Crystal; Symmetry; System; Functional; Result
monoclinic RbNaCdTe2; Cm; -; PBEsol; m_e* 0.17 m_0
tetragonal LaFe4Al8; I4/mmm; P = 5 GPa; HSE06; theoretical energy band gap 0.00 eV